RuAu3 in P-6m2, No. 187 | HSE (remark: doubtful: it includes the strain energy of another functional's geometry) | energy of formation: 0.25 eV per atom